Calculated properties

formula; theory; result
pseudomorphic Al on Au(110); r²SCAN+rVV10; ε∥ vs. own fcc (110) (+ tensile, − compressive) 2.8 %
pseudomorphic Rh/Cu(111); r²SCAN+rVV10; ε∥ vs. own fcc (111) (+ tensile, − compressive) -6.0 %
pseudomorphic Ta on Pt(100); r²SCAN+rVV10; "ε = (a∥ − a0)/a0, with a0 from the film's own bcc (100) -15.7 %; misfit strain εm, fcc (100) reference at equal volume per atom (tensile positive) -5.4 %"
pseudomorphic Co/Cu(111); r²SCAN+rVV10; biaxial misfit strain relative to the film's own hcp (0001) plane (tensile positive) 2.2 %
pseudomorphic Ir/Rh(100); r²SCAN+rVV10; ε∥ vs. own fcc (100) (+ tensile, − compressive) -1.2 %
coherently strained Al film on a WS2 monolayer; r²SCAN+rVV10; ε∥ vs. own fcc (111) (+ tensile, − compressive) 12.4 %
pseudomorphic Rh/Al(111); r²SCAN+rVV10; ε∥ vs. own fcc (111) (+ tensile, − compressive) 5.3 %
pseudomorphic Fe/Ir(110); r²SCAN+rVV10; misfit strain εm, fcc (110) reference at equal volume per atom (tensile positive) 6.6 %
coherently strained Rh film on bare MgO(100); r²SCAN+rVV10; "ε∥ vs. own fcc (100) (+ tensile, − compressive) 10.7 %; film strain from lattice misfit, bcc (100) at the same volume per atom as the unstrained state (positive for tension) -1.3 %"
pseudomorphic Mo/Pd(100); r²SCAN+rVV10; "ε = (a∥ − a0)/a0, with a0 from the film's own bcc (100) -12.5 %; misfit strain εm, fcc (100) reference at equal volume per atom (tensile positive) -1.8 %"
pseudomorphic Co/Al(110); r²SCAN+rVV10; misfit strain εm, fcc (110) reference at equal volume per atom (tensile positive) 14.7 %
coherently strained Mg film on bare TiC(100); r²SCAN+rVV10; misfit strain εm, fcc (100) reference at equal volume per atom (tensile positive) -3.5 %
coherently strained Re film on clean W-terminated WC(0001); r²SCAN+rVV10; biaxial misfit strain relative to the film's own hcp (0001) plane (tensile positive) 5.7 %
pseudomorphic Ag/Pt(110); r²SCAN+rVV10; ε∥ vs. own fcc (110) (+ tensile, − compressive) -3.7 %
coherently strained Ag film on bare ZrN(100); r²SCAN+rVV10; "ε∥ vs. own fcc (100) (+ tensile, − compressive) 12.3 %; film strain from lattice misfit, bcc (100) at the same volume per atom as the unstrained state (positive for tension) 0.0 %"
pseudomorphic Cu on bare WC(0001), ending in W; r²SCAN+rVV10; ε∥ vs. own fcc (111) (+ tensile, − compressive) 15.5 %